| compound | space group | case | method | remark | formation energy [eV] |
|---|---|---|---|---|---|
| tetragonal HfZr12Zn3 | #123 | neutral Hf-on-Zr antisite (Hf_{Zr}) (site 1 of 5), supercell size: 32 atoms, reference: pure elements | r²SCAN+rVV10 | - | -0.02 |
| ZrTiMoPd | F-43m | neutral Mo vacancy, 32-atom cell, from the pure elements | rev-vdW-DF2 | doubtful: it includes the strain energy of another functional's geometry | 1.10 |